Task: estimate the r2SCAN meta-GGA result for In-vacancy defect near the interface of an amorphous Al₂O₃ film on amorphous In₃GaZn₂O₈ (at a depth of 2.3 Å in amorphous In₃GaZn₂O₈ from interface 1) (remark: one site in one model; the glass itself may hold the carrier; the defect moves or rebonds away from this site; the same calculation in HSE06 missed its lab check).
Answer: defect level (+1/0) above EV of a-In₃GaZn₂O₈ 0.36 eV

Task: estimate the r2SCAN meta-GGA result for O-vacancy defect near the interface of an amorphous HfO₂ film on amorphous In₃GaZn₂O₈ (6.6 Å deep in the a-In₃GaZn₂O₈ layer measured from interface 2, bonded to 1 Ga, 1 In and 1 Zn) (remark: one site in one model; a metastable level in HSE06; the glass itself may hold the carrier; the defect moves or rebonds away from this site; a nearby site is lower; a lower state of another sort isn't counted; the same calculation in HSE06 missed its lab check).
Answer: defect level (+1/0) above EV of a-In₃GaZn₂O₈ 0.40 eV